First-principles data

Compound; Case; Theory; Remark; Infrared intensity per cell for polarization perpendicular to the surface [km/mol]
β-Si₃N₄(0001) surface terminated with 6.0 NH₂ and 6.0 NH per nm²; band of the bend of NH bonded to two Si (3 modes per cell) at the reacting site before the step N-H* + HfCl4 → N-HfCl3* + HCl, in-plane cell area of 1.5 nm²; GGA-PBEsol; not checked against measurements; 28
otherwise H-terminated Si(111); band of the rock of BH2 bonded to Si (one mode per cell) at the reacting site after the step BH3(g) → BH2* + H* (at two neighbouring top atoms (bare Si and bare Si)), in-plane cell area of 1.2 nm²; r²SCAN+rVV10; "not checked against measurements; the product may have lower forms"; 0.0
(101) surface of α-cristobalite SiO₂ with 4.9 Q³ silanols/nm²; "band of the antisymmetric N-H stretch of NH2 bonded to N and Ru (one mode per cell) at the reacting site after the step O-Ru(EtCp)* + N2H4 → O-Ru(NHNH2)* + EtCpH (earlier: Ru(EtCp)(dmpd) binds at O-H and loses dmpd as Hdmpd; dmpd = 2,4-dimethylpentadienyl), in-plane cell area of 1.6 nm²"; rev-vdW-DF2; "not checked against measurements; the product may have lower forms"; 5.8
fluorinated monoclinic HfO2(-111), with 18.3 F per nm²; "band of the Hf-F stretch of F bonded to two Hf (mixed with the skeletal bend at Hf bonded to four F and three O; skeletal bend at Hf bonded to three F and four O; the lower in wavenumber of 2 such; 3 modes per cell), in-plane cell area of 1.3 nm²"; GGA-PBEsol; "not checked against measurements; less sure, as it couples to atoms that were held"; 8.5
amorphous InGaZnO4 with 6.9 OH per nm²; band of the antisymmetric C-H stretch of CH2 bonded to C and N (2 modes per cell) at the reacting site before the step O-SiH2(NEt2)* + H2O → O-SiH2(OH)* + HNEt2 (earlier: SiH2(NEt2)2 binds at O-H and loses NEt2 as HNEt2), 1.2 nm² cell; rev-vdW-DF2; "not checked against measurements; one small patch, and a learned potential made the glass"; 1.1
hydroxylated α-Al₂O₃(0001) (15.3 bridging OH/nm²); "band of the O-H stretch of weakly hydrogen-bonded OH bonded to two Al (the highest in wavenumber of 3 such; 2 modes per cell) at the reacting site after the step Ru(dmbd)(CO)3 → Ru(dmbd)(CO)2* + CO (dmbd = 2,3-dimethylbutadiene), in-plane cell area of 1.4 nm²"; GGA-PBEsol; "not checked against measurements; the product may have lower forms"; 67
germanium (100)-(2×1) surface with one SH group and one hydrogen atom per dimer and the groups lined up on one side of the row; band of the Ge-S stretch of SH bonded to Ge (2 modes per cell) at the reacting site after the step S-H* + Hf(NMe2)4 → S-Hf(NMe2)3* + HNMe2, in-plane cell area of 1.3 nm²; r²SCAN+rVV10; "not checked against measurements; the product may have lower forms"; 2.5
clean (0001) surface of ruthenium; band of the symmetric C-H stretch of CH3 bonded to three Ru (2 modes per cell) at the reacting site before the step AlMe2* → AlMe* + Me* (earlier: AlMe3 monomer dissociates at its bond to Me), in-plane cell area of 1.0 nm²; GGA-PBEsol; "not checked against measurements; one Me had left the Al atom beforehand, which the equation doesn't show; other bonds also changed, which the equation doesn't show"; 0.2